First-principles data

Compound; Symmetry; Theory; Result
monoclinic As2La6PTe3; C2/m, #12; r2SCAN+rVV10; "11 component of the elastic stiffness tensor in Voigt notation 150 GPa; 12 component of the elastic stiffness tensor in Voigt notation 21.9 GPa; 13 component of the elastic stiffness tensor in Voigt notation 28.2 GPa; 22 component of the elastic stiffness tensor in Voigt notation 114 GPa; 23 component of the elastic stiffness tensor in Voigt notation 64.1 GPa; 33 component of the elastic stiffness tensor in Voigt notation 108 GPa"
hexagonal CuDyPb; P6_3/mmc, #194; r2SCAN; "average Bader charge of Dy 1.55 e; average Bader charge of Cu -0.42 e; average Bader charge of Pb -1.12 e"
monoclinic Ba2O8Si3; P2_1/c, #14; r2SCAN; "44 component of the elastic stiffness tensor in Voigt notation 36.1 GPa; 55 component of the elastic stiffness tensor in Voigt notation 35.6 GPa; 66 component of the elastic stiffness tensor in Voigt notation 37.3 GPa; 15 component of the elastic stiffness tensor in Voigt notation 7.2 GPa; 25 component of the elastic stiffness tensor in Voigt notation 1.5 GPa; 35 component of the elastic stiffness tensor in Voigt notation -2.9 GPa"
trigonal F6InKNi; P-31c, #163; r2SCAN+U shifted to the HSE06 gap; "refractive index perpendicular to the c axis at 589 nm 1.45; RI at 589 nm (along c) 1.42"
orthorhombic CdMgO4Pd; Imma, #74; r2SCAN shifted to the HSE06 gap; "static refractive index n(0) 2.34; ion-clamped dielectric constant 5.48; n at 589 nm 2.51; birefringence Δn at long wavelengths 0.221; refractive-index anisotropy at 589 nm 0.254; photon energy at which the direct absorption coefficient reaches 1 μm⁻¹ 2.63 eV"
tetragonal Al3RhSr; P4/nmm, #129; r2SCAN; "lightness (L*) 80; CIE a* -5; b* coordinate in CIELAB colour space 5; CIE 1976 a,b chroma 7"
orthorhombic Sc2SrTe4; Cmcm, #63; r2SCAN+rVV10 shifted to the HSE06 gap; "index of refraction along a at a wavelength of 589 nm 3.80; index of refraction along b at a wavelength of 589 nm 3.67; RI at 589 nm (along c) 3.82"
C4H20I8N2O4Sb2; P21/c; r2SCAN+rVV10; "H–O nearest-neighbor distance 0.97 Å; N–H nearest-neighbor distance 1.04 Å; H–C nearest-neighbor distance 1.09 Å; H–I nearest-neighbor distance 2.62 Å; Sb–I nearest-neighbor distance 2.85 Å"